BrCl2I3In2Mg2 (space group #69); HSE06 (remark: doubtful: the cell and its end members may not have kept one structure); energy of mixing from MgInBr2Cl and MgInI2Cl in the P4/mmm structure 5.311 meV/atom